Simulation summary

According to PBEsol, Ni at the Al Σ3 (112)[1-10] symmetric tilt GB (fcc) (one solute atom per 0.78 nm²) (remark: the same calculation in r2SCAN missed its lab check; may depend on the cell's size) has an energy change on moving the solute from a substitutional site in bulk Al to the most stable segregation site of -0.67 eV.